{"compound": "Cu2TeSe3", "space_group": "Cc", "system": "electrons", "method": "HSE06 + SOC", "highest power factor over relaxation time (with a coefficient of at least 100 microvolt per K, 300 K) [×10¹⁰ W/(m K² s)]": 4.3}
{"compound": "CdBe4Te5", "space_group": "I-4m2", "system": "holes", "method": "r2SCAN + SOC", "highest power factor over relaxation time (with a coefficient of at least 100 microvolt per K, 300 K) [×10¹⁰ W/(m K² s)]": 5.4}